First-principles data

triclinic BaSc2(SO3)4 (P-1, #2); r2SCANh; ε_s: 11.7
rhombohedral LaAuO2 (R-3m, #166); HSE06; ε_s: 12.4
monoclinic K2Si2S5 (C2/c, #15); r2SCAN+rVV10; ε_s: 7.0
triclinic Ba3NbO6 (P1, #1); r2SCAN+rVV10, with HSE06's ε∞; ε_s: 20.7
tetragonal Cu2GaBS4 (I-4, #82); HSE06; ε_s: 8.5
RaLu2O4 (Cmcm); PBE0; ε_s: 21.5
monoclinic Sr2P6O17 (P21, #4); r2SCAN; ε_s: 6.3
Ga4TeSe3 (Cm); r2SCAN+rVV10; ε_s: 9.3
Sr3Ga4O9 (P-1); r2SCAN0; ε_s: 8.8
tetragonal AgAlTe2 (I-42d, #122); r2SCAN; ε_s: 9.5
geikielite (MgTiO3) (R-3); r2SCAN; ε_s: 18.0 [measured: static permittivity 16 (ceramic, at 1 MHz)]
monoclinic Ca2TaMoO6 (P21/m, #11); r2SCAN+U, with HSE06's ε∞; ε_s: 26.4
orthorhombic LaBiAl2O6 (Imm2, #44); r2SCAN; ε_s: 55.2
monoclinic KSbS2 (C2/c, #15); r2SCAN+rVV10; ε_s: 15.4
Ag4Bi2O5 (Pnna); r2SCANh; ε_s: 14.6
CoAl3O6 (R3); r2SCAN; ε_s: 9.7
Ca6TiO8 (Fm-3m); r2SCAN; ε_s: 15.3
monoclinic SrMoO4 (C2/m, #12); HSE06; ε_s: 6.6 [measured: SrMoO4 (I41/a): static permittivity 9.49 (ceramic, microwave frequency)]
DyAlO3 perovskite; r2SCAN0; ε_s: 15.4 [measured: static permittivity 17.6 (ceramic, at 10 GHz)]
chalcopyrite AgAlSe2; r2SCANh; ε_s: 8.1
alpha-LiAlO2 (R-3m); HSE06; ε_s: 11.6
tetragonal Ba3Sc2O6 (I4/mmm, #139); HSE06; ε_s: 19.5
tetragonal SrV4O9 (P4/n, #85); r2SCAN, with HSE06's ε∞; ε_s: 7.1
hexagonal K3ScSi2O7 (P63/mmc, #194); PBE0; ε_s: 8.4